{"formula": "low-cristobalite SiO2(101) carrying 4.9 surface-bound Cl per nm²", "case": "reaction HfCl4 → HfCl3* + Cl* (opening one of the surface's Si-O bonds), at a gas pressure of 10 Pa, in a 1.63 nm² simulation cell", "xc": "transition-state theory on optB88-vdW//r²SCAN+rVV10", "remark": "r2SCAN+rVV10 missed its lab check on sticking probabilities; the product can fall back, so it assumes a further step that takes 1 s", "log10 of the site-normalised net rate (s⁻¹) at 150 °C, parallel reactions not considered": -31.2, "log10 of the site-normalised net rate (s⁻¹) at 250 °C, parallel reactions not considered": -27.7, "log10 of the site-normalised net rate (s⁻¹) at 350 °C, parallel reactions not considered": -25.3, "log10 of the site-normalised net rate (s⁻¹) at 450 °C, parallel reactions not considered": -23.6}